Calculations on Cu1 La1 Te2 (P-421m, No. 113) with r2SCAN+rVV10 yield a Bader volume averaged over Cu sites of 19.5 Å3, a Bader volume averaged over La sites of 23.3 Å3 and a Bader volume averaged over Te sites of 42.4 Å3.